Simulation summary

Q: What does DFT-HSE06 give for copper on the nickel site in NiRuSc₂ (space group P4/mmm) (1 out of 8)?
A: The density of electronic states g(E) within roughly 0.4 eV on either side of the Fermi level is 0.323 states/eV per atom.

Task: estimate the DFT-HSE06 result for PSbSnSr₂ (010) (space group P2₁/m) (17.6 Å slab).
Answer: ionisation energy 4.05 eV